## clean Ru(0001) vs. methylated amorphous SiO<sub>2</sub> as a proxy for SiOCH, with Si-CH<sub>3</sub> and OH densities of 2.8 and 1.4 nm⁻², initial uptake of tricarbonyl(1,3-cyclohexadiene)ruthenium after the inhibitor (dimethylamino)trimethylsilane (100 Pa; a layer with a one-molecule gap in each cell wherever it stays, which leaves SiOCH with none), precursor at 10 Pa
transition-state theory on rev-vdW-DF2//r²SCAN+rVV10 (no better than guessing on published processes) results
remark: this method missed its lab check on sticking probabilities; first steps on ideal surfaces, not a film's selectivity; one patch of a glass that a learned potential made; the limits are for a further step that takes 1 s or no time; the slab may have a lower form; this approach missed its lab check on selectivity; uptake on Ru(0001) may be too high
lower limit of log10 of the uptake rate on Ru(0001) over that on SiOCH (150 °C): 15.1
lower limit of log10 of the uptake rate on Ru(0001) over that on SiOCH (250 °C): 13.5
lower limit of log10 of the uptake rate on Ru(0001) over that on SiOCH (350 °C): 12.4
upper limit of log10 of the uptake rate on Ru(0001) over that on SiOCH (150 °C): 17.6
upper limit of log10 of the uptake rate on Ru(0001) over that on SiOCH (250 °C): 15.3
upper limit of log10 of the uptake rate on Ru(0001) over that on SiOCH (350 °C): 13.7